DFT results

formula  space group  system  functional  N(E) within ~0.4 eV of E_F [states/eV per atom]
In2NSb  P-4m2, #115  As-on-N substitution (As(N)), 1 in 8  DFT (PBEsol)  0.403